Calculated properties

Calculations on ordered Ge0.3Si0.7 (space group Imm2) ((001) in-plane biaxial strain of +1.6%) with PBEsol yield a longest distance from Si to its first shell of neighbours of 2.410 Å and a strain normal to the (001) plane of -1.278 %.
With r2SCAN, we obtain for Sc2InGaO6 (space group Cm) (+1.5% strain along the [010] axis, no transverse cell relaxation) a mean electron effective mass of 0.46 m_e.
With r2SCAN, we obtain for CdCoF4 (space group P4/mmm) a largest spin moment on one atom of 2.761 μB.
Calculations on TaNb2W3C5 (space group Cm) (+2% equibiaxial strain in (010), other strain components zero) with PBEsol yield a density of states within about 0.4 eV of the Fermi level of 0.401 states/eV per atom, an energy relative to the unstrained cell of 17.09 meV/atom and a mean in-plane stress, positive in tension of 12.20 GPa.
With PBE, we obtain for a 2D form of GaTe an electron affinity of 3.87 eV.
Calculations on NaTlZn2F6 (space group Pmm2) (P = 7.5 GPa) with PBEsol yield a mean electron effective mass of 0.58 m_e.
Calculations on CuAu-ordered GaSb0.5As0.5 (space group P-4m2) ((001) in-plane biaxial strain of -0.5%) with RPBE+SOC yield an energy relative to the unstrained cell of 0.367 meV/atom and a mean in-plane stress, positive in tension of -0.428 GPa.
With MACE-MPA-0 (machine-learned potential), we obtain for SrPbHf2O6 (space group P4/nbm) a formation energy of -3.14 eV/atom.